DFT results

## C-decorated Ru (10-13) grain boundary (interstitial sites 1 and 2 occupied)
r2SCAN (our DFT code, on a learned potential's structure, transmission mesh ang: 130) results
specific resistance: 0.735 fΩ m²

## Σ11(113) grain boundary in Cu with C at interstitial site 1 (3-fold supercell)
r2SCAN (CP2K, on a learned potential's structure, mesh ang: 44, transmission mesh ang: 220) results
specific resistance: 0.444 fΩ m²